First-principles data

Formula	Symmetry	System	Method	Remark	m_e* [m0]
rhombohedral Sn₂BiNbO₆	R3, no. 146	+4.5% strain along [112̄0], no Poisson relaxation	LDA	doubtful	1.56
In4Te2SeS	R3m	-	r²SCAN+D3(BJ)	-	0.11
tetragonal ZrGeO₄ (zirconium germanate)	P4/nbm, no. 125	+2% (001) biaxial strain, out-of-plane dimension fixed	AK13	-	1.57
triclinic C₄H₈N₁₀O₈	P1̄, no. 2	pressurized to 2 GPa	HSE06+D3(BJ)	doubtful: the cell isn't fully relaxed	3.85